First-principles data

r2SCAN+D3(BJ) run on orthorhombic SiS2 finished: hole mass (harmonic mean over directions) = 1.554 m_e
revPBE run on PbFCl-type BaFBr (remark: doubtful) finished: hole mass (harmonic mean over directions) = 1.597 m_e
mBJ run on GaScAs2 (R3m) finished: hole mass (harmonic mean over directions) = 0.366 m_e
LAK run on HfSn3Se4S4 (R3m), 1 + 1 superlattice finished: hole mass (harmonic mean over directions) = 0.590 m_e
PBE+D3 run on Al2PBr (No. 31) finished: hole mass (harmonic mean over directions) = 1.367 m_e
GLLB-SC run on SnTiSe2S2 (No. 156), superlattice, 2/2 stacking finished: hole mass (harmonic mean over directions) = 0.261 m_e
SCAN run on InBN2 (No. 156) finished: hole mass (harmonic mean over directions) = 0.410 m_e
PBEsol+D3(BJ) run on Ga3Al3P4As2 (No. 8), superlattice, 1/1 stacking finished: hole mass (harmonic mean over directions) = 0.235 m_e
LDA run on Ba2TeSe (No. 123), superlattice, 1/1 stacking finished: hole mass (harmonic mean over directions) = 0.378 m_e
MS2 run on SnGeTeSe (No. 6) finished: hole mass (harmonic mean over directions) = 0.262 m_e
GLLB-SC run on GaSbSe3 (Cc) (remark: doubtful) finished: hole mass (harmonic mean over directions) = 1.328 m_e
PBE run on magnesium cadmium zinc oxide MgCdZn2O4 (No. 6), superlattice, 2/2 stacking finished: hole mass (harmonic mean over directions) = 0.607 m_e
PBEsol run on Zn4Se2TeS (No. 6), superlattice, 2/2 stacking finished: hole mass (harmonic mean over directions) = 0.275 m_e
PBEsol run on lead hafnium titanium nitride Pb2HfTiN4 (No. 8), superlattice, 1/1 stacking finished: hole mass (harmonic mean over directions) = 0.734 m_e, shear modulus (Hill average) = 35.78 GPa, Young's modulus (Hill average) = 93.69 GPa, highest zone-centre vibration of the computed cell = 799.3 cm⁻¹, Poisson's ratio (Hill average) = 0.309, longitudinal speed of sound in a polycrystal = 3.858 km/s
PBEsol run on Mg3SbAs (No. 10), superlattice, 1/1 stacking finished: hole mass (harmonic mean over directions) = 0.147 m_e
PBE+D3 run on zinc-blende GaP (F-43m) finished: hole mass (harmonic mean over directions) = 0.205 m_e [expt.: hole mass 0.6 m_e (weighted average)]
SCAN run on cesium thallium indium chloride Cs2TlInCl6 (No. 225), superlattice, 1/1 stacking finished: hole mass (harmonic mean over directions) = 0.666 m_e
PBE run on InAlN2 (Pmc21) finished: hole mass (harmonic mean over directions) = 0.518 m_e
r2SCAN run on SnZrSe2S2 (No. 156), superlattice, 4/4 stacking (remark: doubtful) finished: hole mass (harmonic mean over directions) = 0.293 m_e
PBE run on YBiSc2O6 (P-3m1), 1 + 1 superlattice finished: hole mass (harmonic mean over directions) = 1.653 m_e
PBEsol run on SnGeS2 (No. 36) finished: hole mass (harmonic mean over directions) = 0.330 m_e
PBE run on SnZrSrBaO6 (No. 47), superlattice, 1/1 stacking (remark: doubtful) finished: hole mass (harmonic mean over directions) = 1.181 m_e
PBEsol run on Ca4AsPO (No. 107), superlattice, 3/3 stacking finished: hole mass (harmonic mean over directions) = 0.368 m_e
RPBE run on AlGaScBP4 (No. 1), superlattice, 2/2 stacking finished: hole mass (harmonic mean over directions) = 0.779 m_e